formula, space group, experiment, method, ρ [g/cm³], decomposition energy ΔE_d (compound minus competing phases) [meV atom⁻¹], cohesive energy per atom [eV per atom], Fermi-level density of states [per eV per atom]
tetragonal ThSiTe, I4/mmm, "ThSiTe (tetragonal, P4/nmm): density = 7.97 g/cm³ (powder, directly measured)", r2SCAN+rVV10, 8.08, 30, 5.58, 0.20